Crystal	Symmetry	System	Theory	Result
D019 GaFe₃	-	Co on the Ga site, 1 out of 6	HISS	N(E) within ~0.4 eV of EF 0.286 states/eV per atom; degree of spin polarisation around EF -20.24 %; total magnetic moment per cell 55.19 Bohr magnetons; largest local spin magnetic moment μ_spin 3.263 Bohr magnetons
tetragonal InAu₂Hf₂	P4₂/mnm, #136	-	HISS	N(E) within ~0.4 eV of EF 0.382 states/eV per atom